crystal, case, lab value, method, N(E) within ~0.2 eV of EF [states/eV per atom], spin polarization near EF [%], maximum local spin moment [μB], energy relative to the unstrained structure [meV atom⁻¹], "σ (uniaxial, tension positive) [GPa]"
L12 Pt₃V, -1% uniaxial strain along [111], "unstrained Pt3V (phase not stated): ordered moment 1 μB (for V, 1.7 K, atomically ordered)", LAK, 0.820, 43.75, 1.729, 1.467, -2.933